1. the reaction SiH(CH3)3* → Si(CH3)3* + H* on Ir(111) precovered with 7.8 Cl per nm², 1.03 nm² cell: r²SCAN+rVV10//rev-vdW-DF2 (remark: the same calculation in rev-vdW-DF2 missed its lab check on clean surfaces' barriers; the search may have missed a lower arrangement of the layer; the clean surface's value is doubtful) ΔΔE_TS (covered − clean, each vs. gas phase) 0.31 eV
2. reaction Ru(CH2CHCHCH2)(PhEt)* + O* → Ru(CH2CHCHCH)(PhEt)* + OH* on Ru(0001) precovered with 5.0 O per nm², 1.59 nm² cell, PhEt: ethylbenzene: optB88-vdW//rev-vdW-DF2 (remark: the same calculation in rev-vdW-DF2 missed its lab check on clean surfaces' barriers; the clean surface's cell may differ in width) ΔΔE_TS (covered − clean, each vs. gas phase) 1.03 eV
3. reaction Mo(PhEt)2* + O* → Mo(cyclo[C(CHCH3)CHCHCHCHCH])(PhEt)* + OH* on Mo(321) precovered with 7.8 O per nm², 1.67 nm² cell, PhEt: ethylbenzene: optB88-vdW//rev-vdW-DF2 (remark: the same calculation in rev-vdW-DF2 missed its lab check on clean surfaces' barriers; the barrier may be far too high, as the path may not begin at the reactant's lowest pose; the clean surface was searched harder than the layer; only an estimate, as no saddle converged; it binds differently on the clean surface; the clean surface's cell may differ in width) ΔΔE_TS (covered − clean, each vs. gas phase) 3.92 eV
4. reaction Si2Cl6* → 2 SiCl3* on Co/Si-terminated CoSi(100) precovered with 1.3 iPr-amd per nm², 1.56 nm² cell, iPr-amd: N,N'-diisopropylacetamidinate: optB88-vdW//rev-vdW-DF2 (remark: the same calculation in rev-vdW-DF2 missed its lab check on clean surfaces' barriers; only an estimate, as no saddle converged; the clean surface's cell may differ in width) ΔΔE_TS (covered − clean, each vs. gas phase) 0.54 eV
5. reaction AlI3* → AlI2* + I* on Al-terminated θ-CuAl2(001) precovered with 2.2 dmap per nm², 1.83 nm² cell, dmap: 1-dimethylamino-2-propoxide: optB88-vdW//rev-vdW-DF2 (remark: the same calculation in rev-vdW-DF2 missed its lab check on clean surfaces' barriers; the surface itself rearranges; the clean surface's cell may differ in width; the clean surface's value is doubtful) ΔΔE_TS (covered − clean, each vs. gas phase) 0.02 eV
6. decomposition of SiH₃CH₃* to SiH₂CH₃* + H* over silicon-terminated CoSi₂(111) with preadsorbed cobalt (5.4 atoms/nm²), periodic surface cell of 1.12 square nanometres: RPBE//rev-vdW-DF2 (remark: the saddle has no imaginary mode on a rigid slab; it binds differently on the clean surface) ΔΔE_TS (covered − clean, each vs. gas phase) -1.64 eV
7. Al(CH₃CH(CH₂)CH₃)3(ads) → Al(CH₃CH(CH₂)CH₃)2(ads) + CH₃CH(CH₂)CH₃(ads) on NiAl(110) (Al/Ni termination) precovered with 1.8 PF₃ per nm², periodic surface cell of 1.64 square nanometres: rev-vdW-DF2 (remark: this method missed its lab check on clean surfaces' barriers; the saddle has no imaginary mode on a rigid slab; the clean surface's value is doubtful) ΔΔE_TS (covered − clean, each vs. gas phase) -0.08 eV
8. dissociation of adsorbed HCOOH into adsorbed HCOO and H on Rh(111) at an EtCp precoverage of 1.9 nm⁻², periodic surface cell of 1.57 square nanometres: rev-vdW-DF2 (remark: this method missed its lab check on clean surfaces' barriers; the clean surface's cell may differ in width) ΔΔE_TS (covered − clean, each vs. gas phase) -0.17 eV
9. reaction Ni(dmap)2* → Ni(CH3N(CH3)CH2C(CH3)O)(dmap)* + H* on Ni/Si-terminated NiSi(111) precovered with 3.9 I per nm², 1.54 nm² cell, dmap: 1-dimethylamino-2-propoxide: r²SCAN+rVV10//rev-vdW-DF2 (remark: the same calculation in rev-vdW-DF2 missed its lab check on clean surfaces' barriers; the saddle has no imaginary mode on a rigid slab; the clean surface was searched harder than the layer) ΔΔE_TS (covered − clean, each vs. gas phase) 1.19 eV
10. reaction Sc(acac)3* → Sc(CH3C(O)CHC(CH2)O)(acac)2* + H* on Al/Sc-terminated Al3Sc(111) precovered with 2.5 CH3CH(CH2)CH3 per nm², 2.03 nm² cell, acac: acetylacetonate: RPBE//rev-vdW-DF2 (remark: it binds differently on the clean surface) ΔΔE_TS (covered − clean, each vs. gas phase) 2.04 eV
11. the reaction Ta(N(CH3)2)2* → Ta(N(CH3)2)* + N(CH3)2* on Al-terminated Al3Ta(110) precovered with 17.2 Al per nm², 1.4 nm² cell: optB88-vdW//rev-vdW-DF2 (remark: the same calculation in rev-vdW-DF2 missed its lab check on clean surfaces' barriers; a lower path, on which other bonds change too, may exist; the clean surface was searched harder than the layer) ΔΔE_TS (covered − clean, each vs. gas phase) 0.00 eV